DFT results

Task: estimate the HSE06 result for C on O's site next to Ta on Hf's site in HfZrO4 (Pc) (polar orthorhombic phase, Hf and Zr in alternate (001) planes, charge 0, spin 1/2, on the O site with 2 Hf and 1 Zr at a mean 2.11 Å, about C1 symmetry, nucleus: O with 2 Hf at 2.05 to 2.15 Å and 1 Zr at 2.14 Å, 2.72 Å from the atom with the most spin) (remark: this charge is never the stable one).
Answer: ¹⁷O isotropic hyperfine coupling constant -17.2 MHz, uniaxial hyperfine constant b of the oxygen-17 nucleus (A∥ = a + 2b) -6.17 MHz, ¹⁷O quadrupole coupling constant 1.69 MHz, asymmetry parameter η 0.43, spin density integrated over the atom's Voronoi cell 0.040 electrons and Ns↑ − Ns↓ in the atom's PAW sphere 0.002 electrons

Q: What does harmonic transition-state theory on r2SCAN+rVV10//rev-vdW-DF2 give for *CCCHCHO → *CCCHCO + *H over Ir(100) (remark: the same calculation in rev-vdW-DF2 missed its lab check on barriers)?
A: The log10(kf/s⁻¹) at 200 °C is 7.8, the log10(kf/s⁻¹) at 300 °C is 8.9, the log10(kf/s⁻¹) at 400 °C is 9.6 and the 300 °C reverse rate constant per site at unit coverages, log10(k/s⁻¹) is 4.4.

Q: What does PW6B95-D3(BJ)//ωB97X-D3(BJ) give for the abstraction reaction SiCl(CH3)3 + CF3 → SiCl(CH2)(CH3)2 + CHF3 in the gas phase?
A: The ΔH of reaction at 298 K is -12.0 kJ mol⁻¹.

Q: What does r2SCAN give for an O atom (bonded to 1 Ga and 2 Zn; 3.02 Å from the defect) at an O vacancy (charge +2; the missing O was bonded to 1 In, 1 Ga and 1 Zn; nearest metals Ga at 2.4 Å, Zn at 2.6 Å, In at 2.6 Å, Ga at 2.8 Å and Ga at 2.9 Å) in amorphous mixed oxide of indium, gallium and zinc in the atomic proportions 1:4:1 (remark: such values missed their lab check; a learned potential made the glass; the sign means little, as η is near 1)?
A: The ¹⁷O quadrupole coupling constant (C_Q) is -4.74 MHz and the electric field gradient asymmetry parameter is 0.99.

Q: What does PBE0-D3(BJ)//ωB97X-D3(BJ) give for the gas-phase ion-pair formation e⁻ + S(OEt)2 → S(OEt)⁻ + OEt⁺ (rearranged) + e⁻ (remark: not checked against measurements)?
A: The 0 K thermochemical limit for the reaction is 7.39 eV.

Task: estimate the rev-vdW-DF2 result for the step CH3CH(CH3)OH* → CH3C(CH3)OH* + H* on p-cymene-precovered Ru(0001) (0.6 p-cymene/nm²) (1.59 nm² cell, cymene: p-cymene) (remark: this method missed its lab check on clean surfaces' barriers).
Answer: transition-state energy relative to the adsorbed reactant 0.85 eV

Task: estimate the rev-vdW-DF2 result for N2H4 adsorbed on Mo(321) precovered with 5.4 I per nm² (1.11 nm² cell).
Answer: shortest N–Mo bond length between adsorbate and surface 2.23 Å, d(N–H) in the adsorbate 1.03 Å and intramolecular N–N bond length of the adsorbed species 1.46 Å

Q: What does r2SCAN ΔSCF on r2SCAN+rVV10 geometries give for a C atom (bonded to 3 H and Si; one of 3 alike) of intact adsorbed SiHMe3 on amorphous HfO2 with 6.7 F atoms/nm² (adsorption density 0.84 nm⁻²) (remark: not checked against measurements; one small patch, and a learned potential made the glass; the surface is metastable, as it has a lower form)?
A: The core-level C 1s binding-energy shift (relative to C bonded to 3 H and Si in gaseous SiHMe3) is -0.04 eV, the initial-state part of the C 1s shift (relative to C bonded to 3 H and Si in gaseous SiHMe3) is 1.15 eV and the final-state (screening) part of the C 1s shift (relative to C bonded to 3 H and Si in gaseous SiHMe3) is -1.19 eV.

Task: estimate the r2SCAN on r2SCAN+rVV10 geometries result for a C atom (bonded to 3 H and N; one of 2 alike) of intact adsorbed SiH3(NMe2) on pristine AlN(10-10) (adsorption density 1.08 nm⁻²) (remark: at best metastable, as a reacted form is lower).
Answer: ground-state QTAIM charge of C 0.26 e, C Bader charge (core-hole state, incl. hole charge) -0.80 e and extra electrons in the adsorbate's Bader volumes with the core hole relative to the ground state (overestimate of charge transfer) 0.15

Task: estimate the DD-RSH-CAM result for Sb on S's site in Ge4SeS3 (P-1) (an ordered alloy, on the 2i site with 3 Ge neighbours at a mean 2.44 Å) (remark: a charge may not be stable; a further charge may be stable; this method missed its lab check).
Answer: maximum stable charge state, q_max 1 e

Task: estimate the r2SCAN+rVV10 result for Nd-doped polar orthorhombic ZrO2 (Pca2₁) with Nd on 6.25% of cation sites and charge-compensating vacancies on 1.56% of O sites (biaxially strained (0%) (001) film, single Zr30Nd2O63 SQS, coherent polarization reversal through the tetragonal structure).
Answer: average displacement of the anions with respect to the cations 0.516 Å and mean effective charge of an anion over its switching displacement -1.97 e

Q: What does r2SCAN give for Zr replacing La paired with Y replacing La (ZrLa–YLa) in hexagonal lanthanum oxide (net charge +1, at the O lattice position having 4 La atoms 2.37 to 2.45 Å away)?
A: The Bader charge on a single O atom at 1.3 Å from the defect centre is -1.37 e, the mean Bader charge per atom for 2 O atoms lying 2.2 Å from the defect center is -1.38 e, the mean Bader charge per atom for 2 O atoms lying 2.6 Å from the defect center is -1.43 e, the Bader charge on a single O atom at 2.9 Å from the defect centre is -1.36 e, the Bader charge on a single La atom at 3.1 Å from the defect centre is 2.09 e and the Bader charge on a single O atom at 3.1 Å from the defect centre is -1.42 e.

Task: estimate the PBE0-D3(BJ) on r2SCAN+rVV10 geometries result for the reaction Si-O + CH3OH → Si-OCH3 + H-O of one molecule with one Si-O bond in amorphous HfSiO4 (at one 1.6 Å bond picked for a low transition state, with the attacked Si bonded to 4 O, and the leaving O to 1 Si and 1 Hf at an angle of 151° to the bond) (remark: barely checked against measurements; a learned potential made the glass; probably about 0.2 eV too low, to judge by coupled cluster on molecules; the search is unsure in glasses with a metal; the attacked bond doesn't fully break).
Answer: TS energy (relative to the isolated molecule and bare glass) 0.39 eV

Task: estimate the r2SCAN on r2SCAN+rVV10 geometries result for a freestanding Hf0.5Zr0.5O2 membrane with (-111) faces and 6 cation layers, derived from the monoclinic P21/c polymorph (Hf and Zr in alternate planes, 2×1 cell, bare, doped with 2 Y for Hf and 1 O vacancy per 88 Å² cell, dopants in the second cation layer) (remark: the same calculation in r2SCAN+rVV10 missed its lab check; includes a move of the O vacancy to the surface).
Answer: segregation energy of Y dopants from mid-film sites (negative if energetically favourable) -0.288 eV per Y

Task: estimate the rev-vdW-DF2//r2SCAN+rVV10 result for the reaction SiH2Br2(g) → SiH2Br* + Br* (dissociative adsorption; the two halves go to the two atoms of one dimer) at whichever two nearby dimer atoms give the lowest path (bare Si and bare Si) on 2×1-reconstructed clean Si(001) (A = 2.36 nm² per surface cell) (remark: not checked against measurements).
Answer: adsorption energy before reaction, E(adsorbed) − E(separated) -0.62 eV

Q: What does RPBE on rescaled r2SCAN geometries give for an isolated [100] wire in vacuum, 0.96 nm in diameter, of cubic OsAl (#221) (16 atoms per unit cell, composition Al8Os8, T = 300 K, transport along the wire axis) (remark: not checked against measurements; partly reconstructed from the ideal cut)?
A: The G_ball is 11.1 G₀, the area-specific ballistic conductance G_bal/A is 1.17 ×10¹⁵ S/m², the ballistic conductance per unit area relative to bulk is 0.949 and the σ/σ_bulk (same constant τ) is 0.536.